| crystal | symmetry | functional | remark | mixing energy relative to AlBN<sub>2</sub> and InBN<sub>2</sub> in the P3m1 structure [meV atom⁻¹] |
|---|---|---|---|---|
| Al2InB3N6 | P31m | SCAN | doubtful: it includes the strain energy of another functional's geometry | 13.01 |